At the transition-state theory on RPBE//r2SCAN+rVV10 level, the etch step (*O)SiF3 + CF2(g) → SiF3-CF2-*O (CF2 inserting into the Si-O back bond; once the site has reacted with 2 HF) on amorphous SiO2 with 4.1 × 10¹⁴ F atoms/cm² (r(Si–F) 1.56, 1.57 and 1.57 Å, r(Si–O) 1.60 Å in the initial state, scission of the 1.60 Å bond, 1.45 nm² cell) (remark: r2SCAN+rVV10 missed its lab check on barriers; one patch of a glass that a learned potential made; one site of one small amorphous model; the surface is metastable, as it has a lower form) shows a base-10 logarithm of the reaction rate in s⁻¹ per unoccupied site, starting from the gaseous reactant at 1 Torr and 25 °C of -28.7, a base-10 logarithm of the reaction rate in s⁻¹ per unoccupied site, starting from the gaseous reactant at 1 Torr and 250 °C of -16.5 and a base-10 logarithm of the reaction rate in s⁻¹ per unoccupied site, starting from the gaseous reactant at 1 Torr and 600 °C of -9.9.
According to HSE06 on r2SCAN+rVV10 geometries, polar orthorhombic (Pca21) Hf0.75Zr0.25O2 with Al on 6.25% of the cation sites and compensating vacancies on 1.56% of the O sites (stress-free, one quasi-random Hf23Zr7Al2O63 cell, uniform polarization reversal with oxygen crossing the cation planes, through Pbcm) has a computed Eg (at the transition state) of 4.9 eV.
According to PBEsol on rescaled r2SCAN geometries, a freestanding (10-10) thin film (t = 0.71 nm) of tantalum heminitride (Ta2N) (space group P-3m1, trigonal) (8-layer slab, Ta-terminated on both sides, outermost Ta–Ta interlayer spacing 0.89 Å before relaxation) (remark: functionals differ widely on its moments) has a N(EF) of 0.786 states/(eV atom).
According to r2SCAN+rVV10 on rev-vdW-DF2 geometries, an ordered monolayer of the sulfonic acid C12H26O3S (R-SO3H → RSO3* + ½ H2, R = dodecyl) on Al(111) (clean surface) (4.84 molecules/nm², 1 per cell) (remark: not checked against measurements) has a Φ_bare of 4.21 eV.
At the r2SCAN+rVV10//rev-vdW-DF2 level, the reaction Ru(CH2CHCH2)2(cod)* → Ru(CH2CHCH2)(cod)* + CH2CHCH2* on Ru(0001) precovered with 7.5 CO per nm² (1.59 nm² cell, cod: 1,5-cyclooctadiene) (remark: the same calculation in rev-vdW-DF2 missed its lab check on clean surfaces' barriers; the barrier may be too high, as the path starts above the reactants' lowest state; the saddle has no imaginary mode on a rigid slab; a lower path may have been missed; the saddle is mainly another motion than the bond's breaking) shows an energy barrier for the surface reaction from the adsorbed initial state of 0.73 eV.
According to HSE06, an aluminum–vacancy defect pair (Al_Zn–V_Zn) in zinc-blende ZnSe (lowest formation energy configuration for each q) (remark: not checked against measurements) has a shift of the defect formation energy on -1.5% hydrostatic volume change, q = -1, Fermi level pinned at the valence band maximum of -78 meV, a shift of the defect formation energy on +1.5% hydrostatic volume change, q = -1, Fermi level pinned at the valence band maximum of 63 meV, a formation energy shift for q = -1 at EF = EV under -2% in-plane biaxial strain on (001), energetically preferred orientation of -164 meV, a formation energy shift for q = -1 at EF = EV under +2% in-plane biaxial strain on (001), energetically preferred orientation of -51 meV, a formation enthalpy change of the defect in charge state -1 with uniaxial loading along [110] to -1% strain, preferred orientation, Fermi energy at the valence-band edge of -68 meV and a formation enthalpy change of the defect in charge state -1 with uniaxial loading along [110] to +1% strain, preferred orientation, Fermi energy at the valence-band edge of -14 meV.
At the harmonic transition-state theory on RPBE//rev-vdW-DF2 level, *Al(CH3CH(CH2)CH3)3Cl → *Al(CH3CH(CH2)CH3)3 + *Cl on IrAl(110) (Al/Ir termination) (remark: a bond is so stretched that an adsorbate may be little more than its pieces; the saddle has no imaginary mode on a rigid slab; the barrier may be too low, as DFT didn't follow the whole path) shows a log₁₀ of the forward rate constant kf (s⁻¹) at 200 °C of 9.1, a log₁₀ of the forward rate constant kf (s⁻¹) at 300 °C of 9.8 and a log₁₀ of the forward rate constant kf (s⁻¹) at 400 °C of 10.3.
According to HSE06, V_P near the interface of pseudomorphic In0.5Ga0.5As on InP(001) (in the InP, 2.3 Å away from interface 1) (remark: one site in one model; shallow levels aren't counted) has a sole stable charge state within the In0.5Ga0.5As band gap of 1 e.
According to r2SCAN+rVV10, an unsupported (10-10) nanosheet of 6 cation layers taken from the wurtzite polymorph of GaN (P6_3mc) (1 In_Ga in a bare 2×1 cell of 33 Å², dopants in the first subsurface cation layer) (remark: not checked against measurements) has a solution energy (taking up wurtzite InN and giving off wurtzite GaN) of 0.267 eV per In and a dopant-induced shift in the vacuum-level step ΔE_vac (dopant side minus far side) of -0.18 eV.
According to r2SCAN-D4//ωB97X-D3(BJ) (ωB97X-V for some structures), the gas-phase protolysis Ru(CH3)Cp(CO)2 + HCl → Ru(CH3)Cl(CO)2 + CpH (remark: the same calculation in ωB97M-V missed its lab check on activation energies; part of the path wasn't followed, so the barrier may be higher) has a ΔH‡ (298 K, singlet path, vs. separated reactants) of 101.2 kJ mol⁻¹.
At the harmonic transition-state theory on RPBE//rev-vdW-DF2 level, the reaction CH3C* → CH3* + C* on Al-terminated NiAl(100) shows a log₁₀ of the forward rate constant kf (s⁻¹) at 200 °C of -4.0, a log₁₀ of the forward rate constant kf (s⁻¹) at 300 °C of -1.1, a log₁₀ of the forward rate constant kf (s⁻¹) at 400 °C of 1.0 and a lg(k_rev/s⁻¹) at 300 °C, site-normalised, unit coverages of -5.9.
According to ωB97X-D3(BJ), gaseous LaCl3(py)⁻ (doublet, anion of: trichloro(pyridine)lanthanum) has a La–Cl distance (center to ligand) of 2.672 angstrom, a lanthanum–nitrogen distance of 2.403 angstrom, a min ∠Cl-La-Cl of 110 deg, a ∠(Cl–La–Cl)_max of 114 deg, a θ_min(Cl–La–N) of 105 deg and a maximum Cl–La–N valence angle of 109 deg.
At the r²SCAN level, Zn2SnO4 (P4122) with 12.5% of the Zn sites occupied by Si (3.1×10²¹ cm⁻³) (periodically repeated neutral dopants, site with 4 O neighbors and point symmetry 1, r2SCAN lattice constants of the pristine host, no SOC) (remark: not checked against measurements; the host is distorted throughout the cell) shows a doping shift ΔEv of the lowest-energy component of the split VB edge of -0.487 eV, a SW of the lowest VBM sublevel of 12 %, an energy of the second-lowest VBM-derived level in the doped crystal relative to the undoped VBM of 0.004 eV, a spectral weight carried by the second-lowest component of the split valence band maximum of 17 %, a ΔEVB of the third-lowest split valence band edge level on doping of 0.131 eV and a spectral weight of the third-lowest VBM-derived level of 29 %.
At the HSE06 ΔSCF on r2SCAN+rVV10 geometries level, a C atom (in C4FeO4; bonded to O and Fe; C-O 1.15 Å, C-Fe 1.75 Å; one of 2 alike) of the adsorbed product of the step Fe(CO)5 → Fe(CO)4* + CO on hydroxylated α-Al2O3(0001) termination with 15.3 μ-OH/nm² (0.73 nm⁻² coverage) (remark: not checked against measurements; the product may have lower forms; less sure, as electrons probably drifted into a level that the hole pulls down) shows a core-level C 1s binding-energy shift (relative to C bonded to O and Fe in gaseous Fe(CO)5, a mean over 5 such atoms) of -2.67 eV.
At the PBEsol ΔSCF on r2SCAN+rVV10 geometries level, an N atom (in C6H18N3Ti; bonded to 2 C and Ti; one of 2 alike) of the adsorbed product of the step Ti(NMe2)4 → Ti(NMe2)3* + NMe2* on adsorbate-free Co (0001) facet (1.19 nm⁻² coverage) (remark: its lab check passed, but had no case like this; the product may have lower forms; the hole is probably overscreened in this small cell) shows a binding energy of the N 1s photoemission line (zero at the Fermi level, calibrated using one measured line) of 398.00 eV.
According to r2SCAN + T-matrix and Boltzmann transport, Co on In's site in bixbyite In2O3 (space group Ia-3) (S6-symmetric In site, charge +1, 1 unpaired electron, no free-carrier scattering) (remark: this method missed its lab check on dopants that give free carriers; the defect's scattering is probably a little low; leaves out scattering by the defect's spin or reorientation; the change in the bonds probably reaches beyond the atoms calculated) has a defect density required to reduce the lattice thermal conductivity by 10% at 300 K of 1.7e+20 cm^-3.
According to r²SCAN, interstitial Cl in amorphous In-Ga-Zn oxide (In:Ga:Zn = 4:1:1) (remark: a learned potential made the glass; not checked against measurements; a lower hop is often missed; one hop doesn't show how mobile it is) has a σ(Ea) over sites, lowest single hop of Cl, q = -1 of 0.43 eV.
According to GGA-PBEsol, a single W adatom at a square-microfacet (A-type) step on the Rh(111) surface (remark: the same calculation in r2SCAN+rVV10 missed its lab check on metal adatoms; the adatom is metastable, as it's lower once it enters or rearranges the surface) has an atomic adsorption energy at the ascending step edge, relative to the free atom (negative if bound) of -8.717 eV.
At the harmonic transition-state theory on RPBE//rev-vdW-DF2 level, the reaction EtCpH* → (EtCp)* + H* on Si-terminated NiSi2(111) precovered with 13.0 Si per nm² (1.15 nm² cell, EtCpH: 1-ethylcyclopentadiene) (remark: the barrier may be too high, as the path starts above the reactants' lowest state; the surface itself rearranges) shows a common logarithm of the reaction probability per molecule striking the surface from the gas at 300 °C of -12.8.
According to r2SCAN with semicore states, an O atom (bonded to 2 In and 2 Zn at 1.97 to 2.21 Å) in amorphous InGaZnO_x (In/Ga/Zn molar ratio 2/3/1) (pristine, quenched model 6) (remark: such values missed their lab check; a learned potential made the glass) has a ¹⁷O quadrupole coupling constant (C_Q) of -2.23 MHz.
At the PBEsol on rescaled r2SCAN geometries level, a freestanding (11-20) thin film (t = 1.13 nm) of molybdenum monophosphide (MoP) (space group P-6m2, hexagonal) (7 atomic layers thick, top surface covered by an ordered nitrogen overlayer at 5.6 atoms nm⁻², T = 300 K, current ∥ [1-100]) (remark: not checked against measurements; functionals differ widely on its moments; for the clean film: very sensitive to the Fermi level) shows a fraction of the adsorbate-free film's ballistic conductance along the same lattice direction of 1.34.
At the LAK on r2SCAN geometries level, As-site-doped AlAs (F-43m) with 6.8×10²⁰ C atoms per cm³ (3.12% of that sublattice) (without spin-orbit coupling, periodic arrangement of neutral dopant atoms, undoped bulk r2SCAN cell dimensions) (remark: the same calculation in HSE06 missed its lab check) shows a computed shift in band-gap energy when the undoped host is given as many holes, balanced by a uniform negative background charge of 0.021 eV, an optical mass of the pristine host at the same hole density with compensating jellium of 0.571 mₑ and an unscreened Drude plasma frequency of the pure host with equivalent jellium-compensated hole doping of 1.28 eV.
At the HISS level, an O vacancy near the interface of amorphous La2O3 on amorphous SiO2 (3.3 Å into the amorphous SiO2 from interface 2, at a site bonded to 2 Si) (remark: one site in one model; a nearby site is lower; a lower state of another sort isn't counted; the same calculation in HSE06 missed its lab check) shows a thermodynamic transition level ε(+2/0) relative to the valence band maximum of amorphous La2O3 of 1.58 eV.
At the LAK on r2SCAN geometries level, an O atom (bonded to 2 In and 2 Zn; 2.98 Å from the defect) at interstitial H (charge -1; as a hydroxyl; nearest metals Zn at 2.4 Å, In at 2.5 Å, Zn at 2.8 Å, Zn at 2.8 Å and Zn at 2.9 Å) in amorphous indium-zinc oxide (2:1 In:Zn) (remark: such values missed their lab check; a learned potential made the glass; it may ionize in a larger cell; metals trap two of the electrons, and in HSE06 such forms are almost never as stable as charge +1; includes a lasting rearrangement of the glass) shows a ¹⁷O quadrupole coupling constant (C_Q) of 2.19 MHz.
According to ωB97M-V//ωB97X-D3(BJ), the gas-phase dissociation Zr(SiH3)(NMe2)3⁻ → Zr(SiH3)(NMe2)2⁻ + NMe2 (remark: not checked against measurements) has a dissociation energy (T = 0 K) of 3.66 eV.
At the rev-vdW-DF2 level, the band of the Hf-O stretch of OH bonded to Ga and Hf (one mode per cell) at the reacting site after the step O-H* + HfCl4 → O-HfCl3* + HCl on a-InGaZnO4 terminated by OH at an areal density of 6.9 nm⁻² (in-plane cell area of 1.2 nm²) (remark: not checked against measurements; one small patch, and a learned potential made the glass; the product may have lower forms) shows a surface-normal component of the infrared intensity per cell of 11 km/mol.
At the r²SCAN level, B on Al's site next to a vacancy of N in wurtzite AlN (space group P63mc) (net spin 0 μB at charge +1 and 1 μB at charge 0) (remark: this method missed its lab check) shows a (+/0) CTL above the VBM of 3.97 eV and a (+/0) CTL below the CBM of 0.94 eV.
According to r2SCAN molecular dynamics, the recoil ejection of SiF from the surface of Si(111) with one Si-Cl bond per outermost atom, of which 5.2 per nm² are converted to Si-F (T = 0 K, supercell area 1.15 nm², one trajectory following a 7.684 eV outward normal recoil of the whole SiF species, with its Si atom 2.06 Å deeper than the topmost atom and 3 Si–Si bonds to the surface) has a maximum restoring force on SiF of 4.58 eV/Å, a vertical displacement of SiF at maximum force of 1.03 angstrom, an off-normal angle of the SiF trajectory as it gets clear of the surface of 1 deg, a surface-parallel component of the SiF translational energy at escape of 0.00 eV, a rotational and vibrational kinetic energy of SiF on leaving the surface of 0.00 eV and a slab KE as the SiF fragment clears the surface of 0.68 eV.
At the r²SCAN level, the F-43m phase of GaAs with P-for-As substitution at 6.25% of the As positions (doping level 1.4×10²¹ cm⁻³) (without spin-orbit coupling, periodic arrangement of neutral dopant atoms, undoped bulk r2SCAN cell dimensions) (remark: the same calculation in HSE06 missed its lab check) shows a computed doping-induced change in the separation of the host-like conduction and valence band edges of 0.022 eV.
At the DD-r2SCAN level, an indium–nitrogen defect pair (In_Hf–N_O) in baddeleyite-type hafnium(IV) oxide (lowest formation energy configuration for each q) (remark: the supercell may bias an open shell's anisotropy; not checked against measurements) shows a strain derivative of the defect formation energy, dE_f/dε, for biaxial tension in the (001) plane, q = +1, EF at the VBM of -90 meV/% and a first derivative of the defect formation energy with respect to tensile strain, [100] uniaxial stress, q = +1, Fermi level pinned at the top of the valence band of -36 meV/%.
At the rev-vdW-DF2 level, atomic B on the TiN(100) surface (1.4 boron atoms per square nanometre, energetically most favourable site) shows a largest atomic displacement in the host lattice of 0.11 angstrom and a host-lattice distortion energy E_dist of 0.36 eV.
At the transition-state theory on r2SCAN+rVV10 level, the reaction Si-CH3 + CH3OH → Si-OCH3 + CH4 of one molecule with one Si-CH3 bond in low-k organosilicate glass (SiCOH) with a 1:1 CH3:Si ratio (Si22C22O33H66 supercell) (one typical bond, r = 1.84 Å, θ(Si–C–X) = 110°/111°/112°, nearest neighbors of attacked Si: 3 O and 1 C, of leaving C: 3 H and 1 Si) (remark: not checked against measurements; the glass is a bond-switching model; no tunnelling or back reaction) shows a lg A at 900 °C (prefactor A in s⁻¹, incl. ZPVE contribution) of 12.8.